Calculated properties

With r2SCAN+rVV10, we obtain for the CF2/Si(100) adsorption system, bare p(2×2) substrate with buckled dimers (coverage 0.85 × 10¹⁴ cm⁻², molecular state) (remark: this method missed its lab check) an adsorbate binding energy Eb (more negative = stronger binding) of -2.61 eV.
With r2SCAN+rVV10, we obtain for a shorted MIM capacitor with W(110) electrodes and a tetragonal (P42/nmc) Hf0.5Zr0.5O2(100) dielectric (8 cation planes thick, ordered alloy, clamped to the polar phase's lattice, pseudocubic indices, fourfold axis in the plane along the polar phase's long axis, bcc W strained to fit the film, abrupt single-domain model, at the narrower of its two interfaces) (remark: not checked against measurements) a number of contacts from film Hf to electrode W, normalized by interface area of 15.1 per nm², a shortest contact distance between film Hf and electrode W atoms of 2.91 Å and an average Hf(film)–W(electrode) bond length of 3.38 Å.
Calculations on the etch step (*O)2SiF2 + HF(g) + HF(g) → (*O)SiF3 + *OH + HF(g) (HF breaking the Si-O back bond, with a second HF as the proton's relay) on amorphous SiO2 surface with 4.1 OH nm⁻² (Si site, starting bonds (Å): F 1.58, F 1.58, O 1.59, O 1.61, cell 1.45 nm²) with r2SCAN+rVV10 (remark: not checked against measurements; one patch of a glass that a learned potential made; one site of one small amorphous model; the reference surface relaxed to a lower form; the surface is metastable, as it has a lower form) yield a joint adsorption energy of both molecules prior to reaction, with negative values for bound states of -1.13 eV, an energy of reaction between the separated reactants and the separated products of -0.31 eV, a reaction energy from the separated reactants to the separated products, at the best site found of -0.53 eV and an E(adsorbed products) − E(separated reactants) of -1.05 eV.
With ωB97M-V//ωB97X-D3(BJ), we obtain for gaseous GeCp(OH) (name: (cyclopentadienyl)(hydroxo)germanium) (remark: not checked against measurements) a first vertical ionization energy of 8.76 eV, an IP_ad (cation rearranges during geometry optimization) of 8.19 eV, an adiabatic EA with rearrangement of the anion of 0.27 eV and an anion vertical detachment energy (after anion rearrangement) of 0.86 eV.
Calculations on the H-C pair (H_i–C_N) in β-trisilicon tetranitride (minimum-energy configuration at every charge state) with DFT-r2SCAN (remark: the pair may not be bound; not checked against measurements) yield a min eig(Pij), elastic dipole tensor, q = +2, EF − E_VBM = 0 (positive for expansion) of -9.4 eV, an intermediate principal double-force moment of the defect (elastic dipole, positive = expansive), charge +2, Fermi level at the top of the valence band of 14.5 eV and a highest elastic dipole principal value for the defect with charge +2, Fermi level at the top of the valence band (expansion positive) of 14.5 eV.
Calculations on a free-standing 3.03 nm thick (110) film of Cu (space group Fm-3m) (24 atomic layers, 300 K, current along [001]) with PBEsol on rescaled r2SCAN geometries (remark: not checked against measurements) yield a width-normalized ballistic conductance of 36.1 G₀/nm, a Sharvin conductance per unit cross section GSh/A of 0.924 ×10¹⁵ S/m², an area-normalized ballistic conductance relative to bulk of 0.826 and a (σ/τ)/(σ/τ)_bulk at equal constant τ of 0.741.
With DFT-PBEsol, we obtain for wurtzite AlN with In on 8.33% of the cation sites ((0001) film at +2% biaxial strain, one quasi-random Al44In4N48 cell) (remark: not checked against measurements) a static dielectric constant perpendicular to c at fixed strain of 9.00 and a low-frequency dielectric constant for E ∥ c, clamped cell of 10.61.
Calculations on one N2 molecule in organosilica glass (SiCOH) with Si:CH3 = 3:1 (model composition Si30C10O55H30) (bottleneck of one cell, d(center–nearest atom) = 1.83 Å in the unperturbed host, guest–host d_min = 2.46 Å for N···H) with transition-state theory on r2SCAN+rVV10 (remark: not checked against measurements; the glass is a bond-switching model; uncertain by an order of magnitude or more; a real film may be far more permeable) yield a cell-specific log10 permeability (mol/(m s Pa), dilute gas, T = 25 °C) of -21.7, a cell-specific log10 permeability (mol/(m s Pa), dilute gas, T = 200 °C) of -19.1 and a cell-specific log10 permeability (mol/(m s Pa), dilute gas, T = 400 °C) of -17.7.